* GeZrO4(1 0 0) surface (Cmmm, No. 65), 13.1 Å film: DFT-r2SCAN mean NN distance 1.907 Å, vertical distance between the film's topmost and bottommost nuclei 12.66 Å, shortest interatomic distance d_min 1.780 Å
* L11 NiCu(10-10) surface, 5.0 Å film: DFT-PBEsol mean NN distance 2.404 Å, vertical distance between the film's topmost and bottommost nuclei 4.200 Å, shortest interatomic distance d_min 2.351 Å
* Zn2SeTe (P3m1), (11-20) surface, 6.3 Å film: DFT-PBE mean NN distance 2.481 Å, vertical distance between the film's topmost and bottommost nuclei 4.725 Å, shortest interatomic distance d_min 2.405 Å
* VReSi4(1 0 0) surface (C2/m, No. 12), 11.6 Å film: DFT-PBE mean NN distance 2.534 Å, vertical distance between the film's topmost and bottommost nuclei 10.26 Å, shortest interatomic distance d_min 2.515 Å
* HfNbCN(11-20) surface (R3m, No. 160), 4.7 Å film: DFT (LDA) mean NN distance 2.139 Å, vertical distance between the film's topmost and bottommost nuclei 3.204 Å, shortest interatomic distance d_min 2.096 Å
* ordered TiSi0.5Ge0.5(0 1 0) surface (C2/m, No. 12), 7.3 Å film: DFT-PBE mean NN distance 2.634 Å, vertical distance between the film's topmost and bottommost nuclei 5.911 Å, shortest interatomic distance d_min 2.563 Å
* AuSn2(1 0 0) surface (Pbca, No. 61), 3.5 Å film: DFT-PBEsol mean NN distance 2.679 Å, vertical distance between the film's topmost and bottommost nuclei 2.211 Å, shortest interatomic distance d_min 2.625 Å
* ordered Sn0.5Si0.5O2, slab cut parallel to the (010) plane, about 10 Å thick ({110} on the underlying tetragonal axes), with Se for the outermost O: DFT-PBE mean NN distance 1.914 Å, thickness between the outermost atoms 10.49 Å, distance from a substituent to the closest unsubstituted atom of the slab 2.502 Å
* PdNiGe2(1 1 0) surface (Pmm2, No. 25), 7.3 Å film: DFT-PBE mean NN distance 2.461 Å, vertical distance between the film's topmost and bottommost nuclei 5.052 Å, shortest interatomic distance d_min 2.383 Å
* BaCuP (P63/mmc), (11-20) surface, 8.2 Å film: DFT (LDA) mean NN distance 2.516 Å, vertical distance between the film's topmost and bottommost nuclei 6.514 Å, shortest interatomic distance d_min 2.203 Å
* ordered In0.5Al0.5N(11-20) surface (P3m1, No. 156), 6.6 Å film: DFT-PBEsol mean NN distance 1.902 Å, vertical distance between the film's topmost and bottommost nuclei 5.300 Å, shortest interatomic distance d_min 1.809 Å
* rock-salt InN (Fm-3m), (110) surface, 6.6 Å film: DFT-PBEsol mean NN distance 2.214 Å, vertical distance between the film's topmost and bottommost nuclei 4.828 Å, shortest interatomic distance d_min 2.184 Å
* FeCoB(0 1 0) surface (Ima2, No. 46), 10.0 Å film: DFT-PBEsol mean NN distance 2.035 Å, vertical distance between the film's topmost and bottommost nuclei 8.963 Å, shortest interatomic distance d_min 1.849 Å
* HfZr3O8 (Immm), (010) surface, 3.5 Å film: DFT-PBE mean NN distance 2.061 Å, vertical distance between the film's topmost and bottommost nuclei 2.575 Å, shortest interatomic distance d_min 2.044 Å
* Ti2RuAl (P4/mmm), (110) surface, 8.8 Å film: DFT-PBEsol mean NN distance 2.595 Å, vertical distance between the film's topmost and bottommost nuclei 6.914 Å, shortest interatomic distance d_min 2.496 Å
* CsCl-type IrAl(1 1 0) surface, 10.5 Å film: DFT (LDA) mean NN distance 2.530 Å, vertical distance between the film's topmost and bottommost nuclei 8.669 Å, shortest interatomic distance d_min 2.481 Å
* NbMo(0 1 0) surface (Cmmm, No. 65), 18.4 Å film: DFT-PBE mean NN distance 2.757 Å, vertical distance between the film's topmost and bottommost nuclei 16.10 Å, shortest interatomic distance d_min 2.684 Å
* Co3Ga (P63/mmc), (0001) surface, 8.1 Å film: DFT-PBEsol mean NN distance 2.435 Å, vertical distance between the film's topmost and bottommost nuclei 6.487 Å, shortest interatomic distance d_min 2.414 Å
* TaW5(1 0 0) surface (P2/m, No. 10), 8.2 Å film: DFT (LDA) mean NN distance 2.580 Å, vertical distance between the film's topmost and bottommost nuclei 6.729 Å, shortest interatomic distance d_min 2.469 Å
* tetragonal WSi2(1 1 0) surface, 6.8 Å film: DFT-PBEsol mean NN distance 2.531 Å, vertical distance between the film's topmost and bottommost nuclei 4.622 Å, shortest interatomic distance d_min 2.499 Å
* Zn2SSe (P63mc), (10-10) surface, 6.7 Å film: DFT-PBEsol mean NN distance 2.277 Å, vertical distance between the film's topmost and bottommost nuclei 6.294 Å, shortest interatomic distance d_min 2.237 Å
* Au2O3(0 1 0) surface (Fdd2, No. 43), 12.8 Å film: DFT-r2SCAN mean NN distance 1.978 Å, vertical distance between the film's topmost and bottommost nuclei 11.65 Å, shortest interatomic distance d_min 1.948 Å
* ZnSiP2(11-20) surface (R3m, No. 160), 7.5 Å film: DFT-PBEsol mean NN distance 2.222 Å, vertical distance between the film's topmost and bottommost nuclei 6.666 Å, shortest interatomic distance d_min 2.140 Å
* Pt(1 1 1) surface, 6.9 Å film: DFT-PBE mean NN distance 2.805 Å, vertical distance between the film's topmost and bottommost nuclei 4.618 Å, shortest interatomic distance d_min 2.805 Å
* lautite (CuAsS) (Pnma, No. 62), (0 1 0) slab, 5.6 Å film: DFT-r2SCAN mean NN distance 2.193 Å, vertical distance between the film's topmost and bottommost nuclei 4.059 Å, shortest interatomic distance d_min 2.149 Å
* Ru, slab cut parallel to the (10-10) plane, about 12 Å thick, with Co for the outermost Ru: DFT-PBE mean NN distance 2.596 Å, thickness between the outermost atoms 9.732 Å, distance from a substituent to the closest unsubstituted atom of the slab 2.530 Å
* NiCu2(1 1 0) surface (C2/m, No. 12), 9.9 Å film: DFT-PBE mean NN distance 2.461 Å, vertical distance between the film's topmost and bottommost nuclei 8.908 Å, shortest interatomic distance d_min 2.363 Å
* Al3NPSb(0 1 0) surface (Cm, No. 8), 3.6 Å film: DFT-r2SCAN mean NN distance 2.024 Å, vertical distance between the film's topmost and bottommost nuclei 3.505 Å, shortest interatomic distance d_min 1.801 Å
* NiAs-type CrSb(11-20) surface, 4.0 Å film: DFT-PBE mean NN distance 2.705 Å, vertical distance between the film's topmost and bottommost nuclei 2.914 Å, shortest interatomic distance d_min 2.705 Å
* low cristobalite (SiO2), (0 0 1) slab, 10.3 Å film: DFT (LDA) mean NN distance 1.590 Å, vertical distance between the film's topmost and bottommost nuclei 9.169 Å, shortest interatomic distance d_min 1.519 Å
* TiMo3Te8 (Pm, No. 6), two-dimensional structure, 1 layer: PBE+D3(BJ) mean NN distance 2.731 Å, thickness between the outermost atoms 10.68 Å, a-axis lattice constant 3.396 Å, b 6.436 Å
* CsCl-type YRh(1 1 0) surface, 9.6 Å film: DFT-PBEsol mean NN distance 2.834 Å, vertical distance between the film's topmost and bottommost nuclei 7.325 Å, shortest interatomic distance d_min 2.763 Å